Calculated properties

According to PBE+U, CsK2MnF6 (I4/mmm) has a max. atomic spin moment ms of 3.820 μ_B.